Computed values

Crystal; System; Functional; Remark; Result
amorphous In-Ga-Zn oxide (In:Ga:Zn = 5:1:3); "In atom (bonded to 5 O and 1 H; to 6 O without the defect; 2.16 Å from the defect) at an O vacancy holding two H (charge +2; as one H on metal and a hydroxyl; the missing O was bonded to 3 In and 1 Zn; nearest metals In at 2.0 Å, In at 2.5 Å, In at 2.6 Å, Zn at 2.6 Å and In at 3.6 Å)"; LAK on r2SCAN geometries; "such values missed their lab check, which had only other elements; a learned potential made the glass"; quadrupole coupling constant C_Q of ¹¹⁵In 185 MHz
In₂O₃ (amorphous); In atom (bonded to 5 O at 2.08 to 2.23 Å) (the lower in coupling of 2 such), pristine structure from quench run 4; r2SCAN with semicore states; "such values missed their lab check, which had only other elements; a learned potential made the glass; the sign means little, as η is near 1"; quadrupole coupling constant C_Q of ¹¹⁵In -113 MHz
InGaZnO₄ (amorphous, low density, 5.53 g/cm³); "In atom (bonded to 5 O; 3.29 Å from the defect) at an O vacancy (charge +2; the missing O was bonded to 2 Ga and 3 Zn; nearest metals Zn at 2.1 Å, Ga at 2.2 Å, Zn at 2.4 Å, Zn at 2.4 Å and Ga at 2.8 Å)"; HSE06 on r2SCAN geometries; "such values missed their lab check, which had only other elements; a learned potential made the glass; includes a lasting rearrangement of the glass"; quadrupole coupling constant C_Q of ¹¹⁵In 193 MHz
amorphous multicomponent oxide with In, Ga and Zn cations in a mole ratio of 2:1:1; In atom (bonded to 6 O at 2.11 to 2.46 Å), pristine structure from quench run 7; r2SCAN with semicore states; "such values missed their lab check, which had only other elements; a learned potential made the glass"; quadrupole coupling constant C_Q of ¹¹⁵In 178 MHz
amorphous multicomponent oxide with In, Ga and Zn cations in a mole ratio of 3:1:2; "In atom (bonded to 4 O; 3.06 Å from the defect) at interstitial H (charge -1; as a hydroxyl; nearest metals In at 2.6 Å, In at 2.7 Å, In at 3.0 Å, In at 3.0 Å and In at 3.1 Å)"; DFT (r2SCAN); "such values missed their lab check, which had only other elements; a learned potential made the glass; the structure isn't a minimum in HSE06; it may ionize in a larger cell; metals trap two of the electrons, and in HSE06 such forms are almost never as stable as charge +1; includes a lasting rearrangement of the glass"; "quadrupole coupling constant C_Q of ¹¹⁵In -470 MHz; electric field gradient asymmetry parameter 0.35"
amorphous multicomponent oxide with In, Ga and Zn cations in a mole ratio of 4:1:1; In atom (bonded to 5 O at 2.06 to 2.25 Å), pristine structure from quench run 2; DFT (r2SCAN); "such values missed their lab check, which had only other elements; a learned potential made the glass"; "quadrupole coupling constant C_Q of ¹¹⁵In -81 MHz; electric field gradient asymmetry parameter 0.09"
amorphous multicomponent oxide with In, Ga and Zn cations in a mole ratio of 4:2:3; In atom (bonded to 6 O at 2.16 to 2.25 Å), pristine structure from quench run 5; r2SCAN with semicore states; "such values missed their lab check, which had only other elements; a learned potential made the glass"; quadrupole coupling constant C_Q of ¹¹⁵In -105 MHz
indium zinc oxide (amorphous, 2 In per 1 Zn); "In atom (bonded to 6 O; 3.68 Å from the defect) at an O vacancy holding one H (charge -1; as H on metal; the missing O was bonded to 3 In and 1 Zn; nearest metals Zn at 1.8 Å, In at 1.8 Å, In at 2.2 Å, Zn at 2.9 Å and In at 3.2 Å)"; DFT (r2SCAN); "such values missed their lab check, which had only other elements; a learned potential made the glass; it may ionize in a larger cell; metals trap two of the electrons, and in HSE06 such forms are almost never as stable as charge +1"; "quadrupole coupling constant C_Q of ¹¹⁵In 214 MHz; electric field gradient asymmetry parameter 0.07"
amorphous multicomponent oxide with In, Ga and Zn cations in a mole ratio of 1:2:1; "In atom (bonded to 6 O; 3.54 Å from the defect) at an O vacancy holding two H (charge 0; as two H on metals; the missing O was bonded to 1 Ga and 3 Zn; nearest metals Zn at 1.7 Å, Zn at 1.9 Å, Zn at 1.9 Å, Ga at 2.4 Å and In at 3.5 Å)"; DFT (r2SCAN); "such values missed their lab check, which had only other elements; a learned potential made the glass; includes a lasting rearrangement of the glass"; "quadrupole coupling constant C_Q of ¹¹⁵In 110 MHz; electric field gradient asymmetry parameter 0.65"
amorphous multicomponent oxide with In, Ga and Zn cations in a mole ratio of 3:1:1; "In atom (with a share of the trapped electrons; neighbours O at 2.11, 2.24, 2.27 and 2.31 Å; nearest metal In at 2.85 Å; 1.9 Å from the defect) at an O vacancy (charge 0; the missing O was bonded to 4 In; nearest metals In at 1.9 Å, In at 2.0 Å, In at 2.6 Å, In at 2.6 Å and In at 3.6 Å)"; DFT (r2SCAN); "such values missed their lab check, which had only other elements; a learned potential made the glass"; "quadrupole coupling constant C_Q of ¹¹⁵In 217 MHz; electric field gradient asymmetry parameter 0.71"
amorphous In-Ga-Zn oxide (In:Ga:Zn = 10:1:1); "In atom (bonded to 6 O; 2.65 Å from the defect) at interstitial H (charge +1; as a hydroxyl; nearest metals In at 2.5 Å, In at 2.7 Å, Zn at 2.7 Å, In at 2.9 Å and In at 3.1 Å)"; DFT (r2SCAN); "such values missed their lab check, which had only other elements; a learned potential made the glass"; "quadrupole coupling constant C_Q of ¹¹⁵In -139 MHz; electric field gradient asymmetry parameter 0.57"
amorphous multicomponent oxide with In, Ga and Zn cations in a mole ratio of 5:1:6; "In atom (neighbours O at 2.05, 2.12, 2.17, 2.17 and 2.20 Å; nearest metal Zn at 2.96 Å; 2.46 Å from the defect) at an O vacancy (charge +2; the missing O was bonded to 3 In; nearest metals In at 2.3 Å, In at 2.5 Å, In at 3.0 Å, In at 3.2 Å and In at 3.3 Å)"; DFT (r2SCAN); "such values missed their lab check, which had only other elements; a learned potential made the glass; includes a lasting rearrangement of the glass; the sign means little, as η is near 1"; "quadrupole coupling constant C_Q of ¹¹⁵In 306 MHz; electric field gradient asymmetry parameter 0.90"
amorphous In-Ga-Zn oxide (In:Ga:Zn = 2:2:1); "In atom (bonded to 5 O; 3.78 Å from the defect) at interstitial H (charge -1; as a hydroxyl; nearest metals In at 2.6 Å, In at 2.8 Å, In at 2.9 Å, Ga at 3.0 Å and In at 3.1 Å)"; DFT (r2SCAN); "such values missed their lab check, which had only other elements; a learned potential made the glass; the structure isn't a minimum in HSE06; metals trap two of the electrons, and in HSE06 such forms are almost never as stable as charge +1; includes a lasting rearrangement of the glass"; "quadrupole coupling constant C_Q of ¹¹⁵In 151 MHz; electric field gradient asymmetry parameter 0.64"
amorphous multicomponent oxide with In, Ga and Zn cations in a mole ratio of 2:1:2; "In atom (bonded to 5 O; 3.26 Å from the defect) at an O vacancy (charge +2; the missing O was bonded to 3 In; nearest metals In at 2.5 Å, In at 2.5 Å, In at 2.5 Å, In at 3.3 Å and Zn at 3.4 Å)"; LAK on r2SCAN geometries; "such values missed their lab check, which had only other elements; a learned potential made the glass; includes a lasting rearrangement of the glass"; quadrupole coupling constant C_Q of ¹¹⁵In 251 MHz
amorphous multicomponent oxide with In, Ga and Zn cations in a mole ratio of 2:3:1; In atom (bonded to 6 O at 2.06 to 2.31 Å), pristine structure from quench run 2; LAK on r2SCAN geometries; "such values missed their lab check, which had only other elements; a learned potential made the glass; the sign means little, as η is near 1"; quadrupole coupling constant C_Q of ¹¹⁵In 200 MHz
indium gallium oxide (amorphous, 3 In per 1 Ga); "In atom (bonded to 5 O; to 6 O without the defect; 2.63 Å from the defect) at interstitial H (charge +1; as a hydroxyl; nearest metals In at 2.6 Å, In at 2.7 Å, In at 2.8 Å, In at 2.9 Å and In at 3.0 Å)"; LAK on r2SCAN geometries; "such values missed their lab check, which had only other elements; a learned potential made the glass; includes a lasting rearrangement of the glass"; quadrupole coupling constant C_Q of ¹¹⁵In 220 MHz